First-principles data

Task: estimate the PBE result for PdAg3 (I4/mmm).
Answer: lowest zone-center optical phonon frequency (negative if imaginary) 113.5 cm^-1